Calculated properties

Q: What does transition-state theory on rev-vdW-DF2//r2SCAN+rVV10 give for tris(dimethylamino)silane adsorbed on amorphous SiO2 with 4.1 OH/nm² (lateral cell area: 1.45 nm²) (remark: not checked against measurements; one patch of a glass that a learned potential made; the slab has a lower form)?
A: The Arrhenius activation energy of molecular desorption (250 °C) is 1.09 eV, the log10 of the rate constant of molecular desorption in s⁻¹ (150 °C) is 6.8, the log10 of the rate constant of molecular desorption in s⁻¹ (250 °C) is 9.3, the log10 of the rate constant of molecular desorption in s⁻¹ (350 °C) is 11.0 and the log10 of the rate constant of molecular desorption in s⁻¹ (450 °C) is 12.2.